Simulation summary

| crystal | symmetry | case | theory | remark | result |
|---|---|---|---|---|---|
| F-terminated monoclinic HfO2(001) (7.6 bridging F/nm²) | - | O atom (bonded to H and C, and to Hf of the surface; donating an H bond to O) of intact adsorbed EtOH, surface coverage 0.95 nm⁻² | r²SCAN ΔSCF on r²SCAN+rVV10 geometries | not checked against measurements; one of several forms of this termination; the surface is metastable, as it has a lower form | O 1s XPS binding-energy shift relative to O bonded to H and C in gaseous ethanol 0.36 eV; initial-state part of the O 1s shift (relative to O bonded to H and C in gaseous EtOH) 2.26 eV; final-state (screening) part of the O 1s shift (relative to O bonded to H and C in gaseous EtOH) -1.90 eV |
| low quartz SiO2(10-10) with 7.6 vicinal hydroxyls per nm² | - | Cl atom (bonded to Al) of intact adsorbed AlCl3, surface coverage 0.76 nm⁻² | HSE06 ΔSCF on r²SCAN+rVV10 geometries | its lab check passed, but had no case like this | E_B(Cl 2p3/2) (adsorbate-free surface E_vac = 0, calibrated to one experimental line) 204.75 eV |
| CF3C(O)2CC(CF3)O/Rh(100) | - | - | optB88-vdW//rev-vdW-DF2 | the same calculation in rev-vdW-DF2 missed its lab check | formation energy (gas-phase reference states: H2O, CH4, HF, H2) 8.91 eV |
| Al2O3(0001) (α phase, clean surface) | - | surface O atom (bonded to Al, and to W of the adsorbate; 0.8 Å above the adsorbate-free surface's top heavy atom) beside intact adsorbed WOCl4, surface coverage 0.73 nm⁻² | PBEsol ΔSCF on r²SCAN+rVV10 geometries | its lab check passed, but had no case like this; partly dissociated, with a bond stretched by over 18%; at best metastable, as a reacted form is lower; a bond of the surface opens; less sure, as electrons probably drifted into a level that the hole pulls down | E_B(O 1s) (adsorbate-free surface E_vac = 0, calibrated to one experimental line) 537.03 eV; O 1s relative binding energy (substrate line set to zero) 1.57 eV |
| tetragonal SrTiO3 | - | Ru(Ti) defect, spin state with total moment 3 μB for defect charge +1 and 2 μB for defect charge 0 | r²SCAN | depends on the cell's size; may include a distortion of the host itself; from an extrapolated curve; such barriers missed their lab check, and real ones can be far lower | ΔE_b for electron capture, q = +1 (classical, from potential energy curves along the configuration coordinate) 0.01 eV |
| fourth transition state in the aqueous cleavage of the Si-N bond of Si(NH2)2(OH)-NHSiH3 (a cluster model of silicon nitride) by H3PO4 | - | no further explicit waters, etchant at 1 mol/L, associative path; at this point: Si-N breaks | B3LYP-D4/C-PCM | - | Si–N distance to the leaving group 2.967 Å; imaginary frequency magnitude 109 cm^-1 |
| bare Pt(111) | - | ordered monolayer of the sulfonic acid C18H38O3S (R-SO3H → RSO3* + ½ H2, R = octadecyl), 3.75 molecules per nm², 1 per cell | optB88-vdW on rev-vdW-DF2 geometries | this kind of calculation missed its lab check; such changes were mostly too negative; noisy by about 0.05 eV | overlayer-induced change in work function ΔW -0.19 eV |
| cubic Si | Fd-3m, #227 | brittle cleavage on a (111) plane containing an interstitial nickel layer, 1.95 Ni atoms/nm² (1 per 4 primitive surface cells), charge-neutral supercell, cleaved between atomic layers 2.36 Å apart | r²SCAN | not checked against measurements; may depend on the slab's thickness; less certain, as the guest may lift the face's reconstruction | segregation energy per Ni atom from the bulk to the relaxed fracture surface (negative for an embrittler) -1.17 eV; change in relaxed work of separation ΔW_sep/W_sep,0 relative to the pure crystal -12.1 %; relaxed W_sep (total for the two surfaces) 2.66 J m⁻² |